amorphous HfO2 film on amorphous Al2O3, Al atom (bonded to 5 O at 1.84 to 1.93 Å; 4.0 Å from the defect's centre; 5.0 Å into the amorphous Al2O3 from the other interface) at interstitial H (charge +1; 4.9 Å into the amorphous Al2O3 from the interface) in a stack by DFT-HSE06 (remark: one small model of the interface) -> ground-state IAO charge of Al 1.33 e
Al2O3/GaN(0001) interface, Al atom (bonded to 1 H at 1.61 Å and 4 O at 1.83 to 1.99 Å; bonded to the added H; 4.7 Å into the amorphous Al2O3 from the interface at the Ga face (0001) of GaN) at interstitial H (charge -1; 4.2 Å into the amorphous Al2O3 from the interface at the Ga face (0001) of GaN) in a stack by DFT-HSE06 (remark: one small model of the interface; the glass has partly ordered) -> ground-state IAO charge of Al 1.16 e
amorphous Al2O3 on amorphous SiO2, Al atom (bonded to 5 O at 1.81 to 2.01 Å; 4.0 Å from the defect's centre; at the interface) at an O vacancy with added 2 H (charge +4; 1.4 Å into the amorphous Al2O3 from the interface) in a stack by DFT-HSE06 (remark: one small model of the interface; includes a wider rearrangement of the stack; an unsure alignment; the passivant doesn't stay bonded at the defect) -> ground-state IAO charge of Al 1.36 e
Al2O3-covered 4H-SiC(0001), Al atom (bonded to 1 O at 1.82 Å, 1 C at 2.04 Å and 2 Al at 2.49 to 2.52 Å; 1.2 Å from the defect's centre; 1.2 Å into the amorphous Al2O3 from the interface at the C face (000-1) of 4H-SiC) at an O vacancy (charge -2; 1.8 Å into the amorphous Al2O3 from the interface at the C face (000-1) of 4H-SiC) in a stack by DFT-HSE06 (remark: one small model of the interface) -> ground-state IAO charge of Al 0.28 e